Task: estimate the r²SCAN with HSE06 band edges result for N substituting for O in mullite-type Al4Bi2O9 (Wyckoff position 4g (0.14, 0.07, 0), chemical potential limit giving the lowest defect formation energy) (remark: further charges may be stable).
Answer: midgap formation energy 3.53 eV